## chalcopyrite copper aluminum diselenide, r²SCAN-relaxed geometry
DD-RSH-CAM with spin-orbit coupling results
computed minimum vertical gap between the valence and conduction bands: 2.97 eV
expt.: band gap 2.7 eV (chalcopyrite, direct)